DFT results

Compound  Space group  Method  Mean atomic volume [Å3/atom]
CeNiIn  P-62m  PBEsol  20